Computed values

At the HISS level, Al3BAs2P2 (space group Fmm2, orthorhombic) shows an empirically estimated Vickers hardness of 9.845 GPa, a longitudinal wave speed cL in a polycrystal of 7.532 km/s, a transverse elastic wave velocity in the polycrystal of 4.421 km/s and an elastic-constant Debye temperature TD of 547.9 K. According to GFN1-xTB (tight binding), Si2Ge3C (space group Imm2, orthorhombic) has an empirically estimated Vickers hardness of 6.499 GPa, a longitudinal wave speed cL in a polycrystal of 6.024 km/s, a transverse elastic wave velocity in the polycrystal of 3.253 km/s and an elastic-constant Debye temperature TD of 401.9 K. At the DFT (PBEsol) level, Sn2SiC3 (space group Imm2, orthorhombic) shows an empirically estimated Vickers hardness of 16.77 GPa, a longitudinal wave speed cL in a polycrystal of 7.142 km/s, a transverse elastic wave velocity in the polycrystal of 4.291 km/s and an elastic-constant Debye temperature TD of 588.6 K. At the PET-OMat-S (machine-learned potential) level, ordered Sn0.375Si0.625 (space group P-43m, cubic) shows an empirically estimated Vickers hardness of 5.726 GPa, a longitudinal wave speed cL in a polycrystal of 5.275 km/s, a transverse elastic wave velocity in the polycrystal of 3.080 km/s and an elastic-constant Debye temperature TD of 344.2 K. At the DFT-LDA level, ordered GaAs0.25P0.25Sb0.5 (space group I-4, tetragonal) shows an empirically estimated Vickers hardness of 6.309 GPa, a longitudinal wave speed cL in a polycrystal of 4.766 km/s, a transverse elastic wave velocity in the polycrystal of 2.778 km/s and an elastic-constant Debye temperature TD of 317.7 K. At the AM05 level, B4AsP3 (space group P-43m, cubic) shows an empirically estimated Vickers hardness of 23.21 GPa, a longitudinal wave speed cL in a polycrystal of 10.03 km/s, a transverse elastic wave velocity in the polycrystal of 6.495 km/s and an elastic-constant Debye temperature TD of 926.0 K. At the DFT (PBEsol) level, In2Ga3AlP2As4 (space group P1, triclinic) shows an empirically estimated Vickers hardness of 5.652 GPa, a longitudinal wave speed cL in a polycrystal of 4.921 km/s, a transverse elastic wave velocity in the polycrystal of 2.768 km/s and an elastic-constant Debye temperature TD of 320.4 K. At the DFT (PBEsol) level, ordered Al0.75Ga0.25Sb0.75P0.25 (space group R3m, rhombohedral) shows an empirically estimated Vickers hardness of 4.922 GPa, a longitudinal wave speed cL in a polycrystal of 4.908 km/s, a transverse elastic wave velocity in the polycrystal of 2.764 km/s and an elastic-constant Debye temperature TD of 306.7 K. According to BEEF-vdW, GaB3N4 (space group P-43m, cubic) has an empirically estimated Vickers hardness of 34.92 GPa, a longitudinal wave speed cL in a polycrystal of 11.57 km/s, a transverse elastic wave velocity in the polycrystal of 7.171 km/s and an elastic-constant Debye temperature TD of 1214 K. At the HSEsol level, SnCSi6 (space group Pmm2) shows an empirically estimated Vickers hardness of 9.841 GPa, a longitudinal wave speed cL in a polycrystal of 7.399 km/s, a transverse elastic wave velocity in the polycrystal of 4.361 km/s and an elastic-constant Debye temperature TD of 547.7 K. At the HISS level, AlB3As2P2 (space group Fmm2, orthorhombic) shows an empirically estimated Vickers hardness of 16.89 GPa, a longitudinal wave speed cL in a polycrystal of 8.600 km/s, a transverse elastic wave velocity in the polycrystal of 5.363 km/s and an elastic-constant Debye temperature TD of 722.0 K.